Computed values

With r2SCAN+D3(BJ)-ATM, we obtain for fluorine at the oxygen position in NaBa3BiO6 [R-3c] (1 in 24) a total spin moment m_s of the cell of 1 Bohr magnetons and a largest atomic spin magnetic moment of 0.179 Bohr magnetons.
Calculations on a neutral yttrium vacancy in YLuSc2O6 [R3] (40-atom cell) with r2SCAN+D3(BJ) yield a total spin moment m_s of the cell of 3 Bohr magnetons and a largest atomic spin magnetic moment of 0.621 Bohr magnetons.
With GGA-PBEsol, we obtain for Mn substituting for Os in α-OsP4 [P21/c] (1 in 6) a total spin moment m_s of the cell of 1 Bohr magnetons and a largest atomic spin magnetic moment of 0.925 Bohr magnetons.
With DFT-LDA, we obtain for a neutral indium vacancy (site 1 of 6) in In6AlP5Sb2 [R3m] (42-atom cell) (remark: doubtful: the moment doesn't fit the electron count, so bands are partly filled on this k-mesh) a total spin moment m_s of the cell of 0.514 Bohr magnetons and a largest atomic spin magnetic moment of 0.098 Bohr magnetons.
With DFT-LDA, we obtain for a neutral Ca-on-As antisite in Ca3AsP2 [P-62m] (36-atom cell) (remark: doubtful) a total spin moment m_s of the cell of 0.000 Bohr magnetons and a largest atomic spin magnetic moment of 0.000 Bohr magnetons.
With r2SCAN+D3(BJ), we obtain for rhenium at the silicon position (site 6 of 8) in 24R-silicon carbide [R3m] (12.5% Re) (remark: doubtful: the moment doesn't fit the electron count, so bands are partly filled on this k-mesh) a total spin moment m_s of the cell of 0.816 Bohr magnetons and a largest atomic spin magnetic moment of 0.308 Bohr magnetons.
With r²SCAN, we obtain for indium at the tin position in zinc hexafluorostannate [R-3] (1 in 4) a total spin moment m_s of the cell of 1 Bohr magnetons and a largest atomic spin magnetic moment of 0.122 Bohr magnetons.
With r²SCAN, we obtain for Nb substituting for Hf in Y2HfO5 [C2/c] (1 in 4) a total spin moment m_s of the cell of 1 Bohr magnetons and a largest atomic spin magnetic moment of 0.523 Bohr magnetons.
With r²SCAN, we obtain for a neutral rubidium vacancy (8-fold site) in Rb4MnBr6 [R-3c] (44-atom cell) a total spin moment m_s of the cell of 19 Bohr magnetons and a largest atomic spin magnetic moment of 4.539 Bohr magnetons.
Calculations on a neutral strontium self-interstitial in SrCrF4 [I4/mcm] (24-atom cell) with AM05+U yield a total spin moment m_s of the cell of 18 Bohr magnetons and a largest atomic spin magnetic moment of 4.503 Bohr magnetons.
With r²SCAN, we obtain for tellurium at the copper position in chalcopyrite copper aluminum diselenide [I-42d] (1 in 8) a total spin moment m_s of the cell of 0.997 Bohr magnetons and a largest atomic spin magnetic moment of 0.245 Bohr magnetons.
Calculations on a neutral fluorine self-interstitial in KH3Cu2P2O8F2 [C2/m] (36-atom cell) with DFT-LDA (remark: doubtful) yield a total spin moment m_s of the cell of 0.000 Bohr magnetons and a largest atomic spin magnetic moment of 0.000 Bohr magnetons.
Calculations on a neutral aluminum vacancy (next to 4 P) in Al3NP2 [P6_3mc] (48-atom cell) with DFT-LDA (remark: doubtful) yield a total spin moment m_s of the cell of 0.186 Bohr magnetons and a largest atomic spin magnetic moment of 0.023 Bohr magnetons.
With rVV10, we obtain for chlorine at the sulfur position (site 1 of 2) in SnC2N2S2 [P-1] (1 in 8) a total spin moment m_s of the cell of 1 Bohr magnetons and a largest atomic spin magnetic moment of 0.318 Bohr magnetons.
Calculations on Bi substituting for Mn in MnSe [P4/nmm] (1 in 16) with HSEsol yield a total spin moment m_s of the cell of 4 Bohr magnetons and a largest atomic spin magnetic moment of 4.332 Bohr magnetons.
Calculations on iron at the manganese position in Sr2MnS2F2 [P-4m2] (1 in 4) with GGA-PBEsol yield a total spin moment m_s of the cell of 1 Bohr magnetons and a largest atomic spin magnetic moment of 3.757 Bohr magnetons.
Calculations on nitrogen at the oxygen position (next to 2 Al, 1 Mg and 1 Zn) in ordered Mg0.5Zn0.5Al2O4 [R3m] (1 in 16) with r²SCAN yield a total spin moment m_s of the cell of 0.999 Bohr magnetons and a largest atomic spin magnetic moment of 0.469 Bohr magnetons.
With r²SCAN, we obtain for H substituting for O in SrSiO3 [Pm-3m] (1 in 24) a total spin moment m_s of the cell of 1 Bohr magnetons and a largest atomic spin magnetic moment of 0.161 Bohr magnetons.
With GGA-PBEsol, we obtain for neutral lithium at an interstitial site in RaCo2F6 [P-31m] (27-atom cell) a total spin moment m_s of the cell of 17 Bohr magnetons and a largest atomic spin magnetic moment of 2.559 Bohr magnetons.
With GGA-PBEsol, we obtain for Sb substituting for Se (site 1 of 5) in Mg2Cd4SSe5 [Pm] (1 in 10) (remark: doubtful: the moment doesn't fit the electron count, so bands are partly filled on this k-mesh) a total spin moment m_s of the cell of 0.704 Bohr magnetons and a largest atomic spin magnetic moment of 0.173 Bohr magnetons.
Calculations on strontium at the rubidium position in Rb2MnBr4 [I4/mmm] (1 in 8) with r²SCAN (remark: doubtful) yield a total spin moment m_s of the cell of 0.116 Bohr magnetons and a largest atomic spin magnetic moment of 4.390 Bohr magnetons.
Calculations on cobalt at the germanium position in orthorhombic magnesium germanium nitride [Pna2_1] (1 in 8) with OFR2 yield a total spin moment m_s of the cell of 3 Bohr magnetons and a largest atomic spin magnetic moment of 2.004 Bohr magnetons.
With mTASK, we obtain for antimony at the silicon position in CaZnSi2O6 clinopyroxene (1 in 8) a total spin moment m_s of the cell of 0.997 Bohr magnetons and a largest atomic spin magnetic moment of 0.275 Bohr magnetons.
Calculations on cadmium at the silver position in NaAgC2N2 [R-3m] (1 in 4) with r²SCAN (remark: doubtful: the moment doesn't fit the electron count, so bands are partly filled on this k-mesh) yield a total spin moment m_s of the cell of 0.514 Bohr magnetons and a largest atomic spin magnetic moment of 0.013 Bohr magnetons.
Calculations on a neutral vanadium vacancy in SrV2O5 [P2_1/m] (32-atom cell) with TASK (remark: doubtful: the run may have ended in a false, metastable or unconverged electronic or spin state) yield a total spin moment m_s of the cell of 3 Bohr magnetons and a largest atomic spin magnetic moment of 1.043 Bohr magnetons.
Calculations on Mg substituting for Si (site 1 of 2) in SiO2 [C2/m] (1 in 12) with r²SCAN yield a total spin moment m_s of the cell of 2 Bohr magnetons and a largest atomic spin magnetic moment of 0.346 Bohr magnetons.
With GGA-PBEsol, we obtain for yttrium at the calcium position in davemaoite (calcium metasilicate) [Pm-3m] (25% Y) (remark: doubtful) a total spin moment m_s of the cell of 0.219 Bohr magnetons and a largest atomic spin magnetic moment of 0.061 Bohr magnetons.
Calculations on a neutral chlorine vacancy in vanadium(III) chloride [P-31m] (24-atom cell) with DFT-LDA yield a total spin moment m_s of the cell of 13 Bohr magnetons and a largest atomic spin magnetic moment of 2.123 Bohr magnetons.
Calculations on potassium at the calcium position in lime (CaO) (1 in 16) with r2SCAN+rVV10 yield a total spin moment m_s of the cell of 1 Bohr magnetons and a largest atomic spin magnetic moment of 0.128 Bohr magnetons.
With HSE, we obtain for Bi substituting for Sn in a sheet of SnTeS4 (1 in 12) (remark: doubtful) a total spin moment m_s of the cell of 1 Bohr magnetons.
With DFT-LDA, we obtain for a neutral cesium vacancy in Cs2KRhCl6 [Fm-3m] (40-atom cell) a total spin moment m_s of the cell of 0.999 Bohr magnetons and a largest atomic spin magnetic moment of 0.162 Bohr magnetons.
With HSE, we obtain for Ge substituting for Al in LaAlO3 [Imma] (25% Ge) (remark: doubtful) a total spin moment m_s of the cell of 0.222 Bohr magnetons and a largest atomic spin magnetic moment of 0.026 Bohr magnetons.